At the HSE06 on r²SCAN geometries level, a Zn atom (bonded to 4 O; 2.72 Å from the defect) at an O vacancy holding one H (charge -1; as H on metal; the missing O was bonded to 1 In, 1 Ga and 1 Zn; nearest metals Ga at 1.8 Å, Zn at 2.1 Å, In at 2.3 Å, Zn at 2.9 Å and Zn at 3.2 Å) in low-density amorphous structure of InGaZnO4 at 5.24 grams per cubic centimetre (remark: such values missed their lab check; a learned potential made the glass; it may ionize in a larger cell; metals trap two of the electrons, and in HSE06 such forms are almost never as stable as charge +1; the sign means little, as η is near 1) shows a ⁶⁷Zn quadrupolar coupling constant C_Q of -14.2 MHz.